HSE06-D3(BJ)//r2SCAN+rVV10 predicts that the reaction O-H* + Mo(NMe2)4 → O-Mo(NMe2)3* + HNMe2 (Mo(NMe2)4 = tetrakis(dimethylamido)molybdenum) on a-HfO2 with a surface OH coverage of 6.7 per nm² (slab cell with a surface area of 1.19 nm²) (remark: not checked against measurements; one patch of a glass that a learned potential made) has a reaction energy to the fully separated products, referenced to the separated reactants of -1.42 eV.
r2SCAN+rVV10 predicts that the reaction [C3H4F3S]* + MoCl5 → Cl* + [C3H4F3S]MoCl4 at a full inhibitor layer of CF3C2H4SH (bound by CF3C2H4SH → C3H4SF3* + ½ H2; 5.6 per nm²), less one molecule per cell, on clean TiN(100) surface (slab cell with a surface area of 1.78 nm²) (remark: not checked against measurements; in the adsorbed product the ligand only bridges to the surface; other bonds change too) has a ΔE_r for forming the adsorbed products from the non-interacting reactants of -1.70 eV.
r2SCAN+rVV10 predicts that the reaction RuO4 → RuO4* (between the inhibitors) at a full inhibitor layer of 1-hexyne (bound by BuCCH → C6H9* + ½ H2; 6.3 per nm²), less one molecule per cell, on clean Ru(0001) (slab cell with a surface area of 1.57 nm²) (remark: not checked against measurements) has a ΔE_r for forming the adsorbed products from the non-interacting reactants of -2.25 eV.